Task: estimate the r2SCAN+rVV10 result for I41/amd YSi2(001) on Pm-3n Mo3Si(100).
Answer: work of separation 3.82 J/m², shortest distance across 2.36 Å and contact potential 0.45 eV

Q: What does r2SCAN+rVV10 give for a Ni (111) coating on BeO (101̄0) (wurtzite structure)?
A: The spacing is 2.14 Å.

Task: estimate the r2SCAN+rVV10 with HSE06 band edges result for a Ni (001) coating on AlF₃ (101̄0) (rhombohedral trifluoride structure).
Answer: electron barrier 2.54 eV

Q: What does r2SCAN+rVV10 with HSE06 band edges give for the Ca₄As₂O (001) [I4/mmm]/BPO₄ (100) [I4̄] heterointerface?
A: The valence offset (film less substrate) is 8.54 eV and the conduction offset (film less substrate) is 0.76 eV.

Task: estimate the HSE06 with spin–orbit coupling result for In0.4375Ga0.5625As0.9375Sb0.0625/Hg0.0625Cd0.9375S0.8125Se0.0625Te0.125 on InP(110).
Answer: hole barrier from the first layer into the second 0.937 eV, calculated first layer's gap 0.529 eV and calculated second layer's gap 1.522 eV

Q: What does r2SCAN+rVV10 with HSE06 band edges give for the InGaAs₂ (100) [P4̄m2] [zincblende (110)]/ScF₃ (110) [Pm3̄m] heterointerface?
A: The valence offset (film less substrate) is 6.33 eV and the conduction offset (film less substrate) is -1.90 eV.

Task: estimate the r2SCAN result for Co in the Ta matrix (T = 750 K).
Answer: free energy of segregation to grain boundaries -1.254 eV, segregation energy at the deepest site -1.188 eV and volume added per dissolved atom -7.300 Å³

Task: estimate the r2SCAN+rVV10 result for Tm₂O₂S (011̄1) [P3̄m1] with a HoTl (100) [Pm3̄m] overlayer.
Answer: shortest distance across 2.17 Å and interface dipole 0.67 eV

Task: estimate the r2SCAN+rVV10 result for RhF₃ (011̄2) [R3̄c] with a TiAl₃ (112) [I4/mmm] overlayer.
Answer: shortest distance across 1.84 Å and interface dipole -3.29 eV

Q: What does r2SCAN+rVV10 give for Ge₂Sb₂Te₅ (0001) [P3̄m1] with a GeSe (001) [Pnma] overlayer?
A: The work of separation is 0.26 J/m², the shortest distance across is 3.23 Å and the interface dipole is 0.11 eV.

Task: estimate the r2SCAN+rVV10 result for an Ag (001) coating on MoO₂ (1̄01) (tugarinovite structure).
Answer: work of separation 0.85 J/m², work of adhesion (at most twice the metal's surface energy) 0.85 J/m², contact angle 110 degrees and spacing 2.08 Å

Q: What does r2SCAN+rVV10 give for NaHF₂ (011̄2) [R3̄m] with a BiOF (001) [P4/nmm] overlayer?
A: The work of separation is 0.34 J/m², the shortest distance across is 2.31 Å and the interface dipole is 0.04 eV.

Q: What does r2SCAN+rVV10 give for P42/mnm MnF2(100) on Fm-3m PbS(110)?
A: The work of separation is 0.45 J/m², the shortest distance across is 2.35 Å and the interface dipole is 1.28 eV.

Q: What does r2SCAN+rVV10 give for FeNi₃ (100) [Pm3̄m] with a ZrSi₂ (010) [Cmcm] overlayer?
A: The work of separation is 5.87 J/m², the shortest distance across is 2.26 Å and the contact potential is -0.33 eV.

Task: estimate the r2SCAN result for Si (001) with an YSi overlayer, with Cl segregation.
Answer: interface energy 0.51 J/m²

Task: estimate the r2SCAN with hybrid band edges result for an amorphous Ta₀.₈Sr₀.₂O₂.₂ gate dielectric on GaN (remark: a learned potential made the glass).
Answer: hole barrier 1.052 eV

Q: What does a dielectric-dependent hybrid with spin–orbit coupling give for β-AlIn₀.₂₅Ga₀.₇₅O₃/β-(Al₀.₁₂₅Ga₀.₈₇₅)₂O₃, pseudomorphic on β-AlIn₀.₂₅Ga₀.₇₅O₃(010) (remark: this method failed a lab check: barrier for holes)?
A: The hole barrier from the first layer into the second is -0.123 eV.

Task: estimate the r2SCAN+rVV10 with HSE06 band edges result for Cmcm Sr2Ta2O7(010) on Fdd2 Au2O3(110).
Answer: valence offset (film less substrate) -1.16 eV and conduction offset (film less substrate) 0.70 eV

Q: What does r2SCAN+rVV10 give for W (100) [Pm3̄n] with a ZrAl₃ (001) [I4/mmm] overlayer?
A: The work of separation is 4.16 J/m², the shortest distance across is 2.41 Å and the contact potential is -0.18 eV.

Q: What does r2SCAN+rVV10 with HSE06 band edges give for the TlInTe₂ (110) [I4/mcm]/LuVO₄ (100) [I4₁/amd] heterointerface?
A: The valence offset (film less substrate) is 3.93 eV and the conduction offset (film less substrate) is 0.42 eV.

Q: What does r2SCAN+rVV10 with HSE06 band edges give for TiIr₃ (100) [Pm3̄m] deposited on MgO (100) [Fm3̄m] (remark: this method failed a lab check: a barrier's change between two metals on one substrate)?
A: The electron barrier is 3.78 eV and the hole barrier is 2.92 eV.

Task: estimate the r2SCAN+rVV10 result for a Mo (110) coating on PtCoO₂ (011̄2) (delafossite structure).
Answer: spacing 1.73 Å

Q: What does r2SCAN+rVV10 give for Bi₂MoO₆ (120) [Pca2₁] with an AlN (112̄0) [P6₃mc] overlayer?
A: The work of separation is 1.72 J/m², the shortest distance across is 1.75 Å and the interface dipole is 0.09 eV.

Task: estimate the HSE06 with r2SCAN's spin-orbit shift result for a vertical GaS/SiH heterostructure of monolayers.
Answer: calculated lower sheet's gap 2.907 eV and calculated upper sheet's gap 3.297 eV